{"formula": "VTi3C4", "sg": "R-3m", "xc": "r²SCAN", "density [g/cm³]": 5.14, "energy above competing phases [meV/atom]": 12, "cohesive energy [eV/atom]": 7.02, "states at Fermi level [per eV per atom]": 0.29}
{"formula": "BiLaO3", "sg": "R3c", "xc": "r2SCAN+rVV10", "density [g/cm³]": 7.93, "energy above competing phases [meV/atom]": 76, "cohesive energy [eV/atom]": 5.57}
{"formula": "IrSr", "sg": "Cmcm", "xc": "r²SCAN", "density [g/cm³]": 8.32, "energy above competing phases [meV/atom]": 27, "cohesive energy [eV/atom]": 4.79, "states at Fermi level [per eV per atom]": 0.44}
{"formula": "rhombohedral Bi2Te3", "lab value": "density = 7.7 g/cm³ (rhombohedral, 293 K), cohesive energy = 2.34 eV per atom (heats of formation)", "xc": "r²SCAN", "density [g/cm³]": 7.28, "energy above competing phases [meV/atom]": -64, "cohesive energy [eV/atom]": 2.55}
{"formula": "Sr3Si2As4", "sg": "C2/c", "xc": "r2SCAN+rVV10", "density [g/cm³]": 4.27, "energy above competing phases [meV/atom]": -55, "cohesive energy [eV/atom]": 4.08}
{"formula": "Bi7WSb24S48", "sg": "Cm", "xc": "r2SCAN+rVV10", "density [g/cm³]": 5.11, "energy above competing phases [meV/atom]": 58, "cohesive energy [eV/atom]": 3.32}
{"formula": "Ti5VC6", "sg": "C2/m", "xc": "r²SCAN", "density [g/cm³]": 5.07, "energy above competing phases [meV/atom]": 6, "cohesive energy [eV/atom]": 7.06, "states at Fermi level [per eV per atom]": 0.22}
{"formula": "AgTi2Si2", "sg": "C2/m", "xc": "r²SCAN", "density [g/cm³]": 5.52, "cohesive energy [eV/atom]": 4.71, "states at Fermi level [per eV per atom]": 0.581}
{"formula": "Mn7InN2", "sg": "P4/mmm", "xc": "r2SCAN+rVV10", "density [g/cm³]": 6.81, "energy above competing phases [meV/atom]": -1, "cohesive energy [eV/atom]": 4.00, "states at Fermi level [per eV per atom]": 0.54}
{"formula": "CsI7", "sg": "Cmcm", "xc": "r2SCAN+rVV10", "density [g/cm³]": 4.22, "energy above competing phases [meV/atom]": 99, "cohesive energy [eV/atom]": 1.75}
{"formula": "AlHg2AgTe4", "sg": "I-42m", "xc": "r²SCAN", "density [g/cm³]": 6.59, "energy above competing phases [meV/atom]": 2, "cohesive energy [eV/atom]": 2.37}
{"formula": "AlInSrSe4", "sg": "P4/nbm", "xc": "r2SCAN+rVV10", "density [g/cm³]": 4.57, "energy above competing phases [meV/atom]": 5, "cohesive energy [eV/atom]": 4.07}
{"formula": "Ag6GeO8Se", "sg": "I4_1/amd", "xc": "r²SCAN", "density [g/cm³]": 6.70, "energy above competing phases [meV/atom]": -9, "cohesive energy [eV/atom]": 3.55}
{"formula": "Zr7PtO16", "sg": "P1", "xc": "r²SCAN", "density [g/cm³]": 6.63, "cohesive energy [eV/atom]": 7.03}
{"formula": "B2 ZnSc", "sg": "Pm-3m", "xc": "r2SCAN+rVV10", "density [g/cm³]": 5.01, "cohesive energy [eV/atom]": 3.35, "states at Fermi level [per eV per atom]": 0.74}
{"formula": "Ti3N2", "sg": "C2/m", "xc": "r²SCAN", "density [g/cm³]": 5.07, "cohesive energy [eV/atom]": 6.36, "states at Fermi level [per eV per atom]": 0.497}
{"formula": "SnRuCe", "sg": "C2/m", "xc": "r2SCAN+rVV10", "density [g/cm³]": 8.85, "energy above competing phases [meV/atom]": -142, "cohesive energy [eV/atom]": 5.53, "states at Fermi level [per eV per atom]": 0.60}
{"formula": "ZnKPO4", "sg": "Pna2_1", "xc": "r2SCAN+rVV10", "density [g/cm³]": 3.34, "energy above competing phases [meV/atom]": 10, "cohesive energy [eV/atom]": 4.84}
{"formula": "Nb2Sr3O7", "sg": "Cmcm", "xc": "r²SCAN", "density [g/cm³]": 5.55, "energy above competing phases [meV/atom]": 11, "cohesive energy [eV/atom]": 6.23, "states at Fermi level [per eV per atom]": 0.22}
{"formula": "Ni3La3Si7", "sg": "Amm2", "xc": "r²SCAN", "density [g/cm³]": 5.75, "energy above competing phases [meV/atom]": -3, "cohesive energy [eV/atom]": 5.27, "states at Fermi level [per eV per atom]": 0.29}
{"formula": "Ni7Mo6", "sg": "R-3m", "xc": "r²SCAN", "density [g/cm³]": 9.96, "energy above competing phases [meV/atom]": 34, "cohesive energy [eV/atom]": 5.11, "states at Fermi level [per eV per atom]": 0.97}
{"formula": "GaY6Te3Se2", "sg": "C2/m", "xc": "r2SCAN+rVV10", "density [g/cm³]": 5.91, "energy above competing phases [meV/atom]": -2, "cohesive energy [eV/atom]": 5.16, "states at Fermi level [per eV per atom]": 0.39}
{"formula": "Bi16AlAu12La11", "sg": "P1", "xc": "HSEsol", "density [g/cm³]": 11.25, "energy above competing phases [meV/atom]": 44}
{"formula": "RhSc16Ca7Se32", "sg": "C2/m", "xc": "r²SCAN", "density [g/cm³]": 4.31, "energy above competing phases [meV/atom]": 43, "cohesive energy [eV/atom]": 4.91}